Simulation summary

At the optB88-vdW//rev-vdW-DF2 level, the step in which adsorbed CCHCHCHCHC and adsorbed O react to give adsorbed CCHCHCCHC and adsorbed OH on Ru(10-11) (remark: the same calculation in rev-vdW-DF2 missed its lab check) shows an activation energy relative to the separately adsorbed reactants of 1.42 eV.
At the RPBE//rev-vdW-DF2 level, an adlayer of MoCp on Si-terminated hexagonal MoSi2(10-11) (surface cell area 1.07 nm²) (remark: not checked against measurements; the surface itself rearranges; at best metastable in rev-vdW-DF2) shows a mean reaction energy per adsorbate for forming the adlayer from Mo(s), CH4(g) and H2(g), at 3.7 nm⁻² of 6.29 eV.